DFT results

[r2SCAN+rVV10] a free-standing (010) film of 2 cation layers cut from polar orthorhombic (Pca21) HfO2, polar axis c, in-plane lattice relaxed, with areas as cut, bare (remark: not checked against measurements; the film left that phase as it relaxed, and what it became depends on the search): ε_2, the smaller in-plane principal strain relative to bulk (tensile positive) = -10.62 %, ε_1, the larger in-plane principal strain relative to bulk (tensile positive) = 7.96 %, energy saved by letting the in-plane lattice relax = 511.2 meV per cation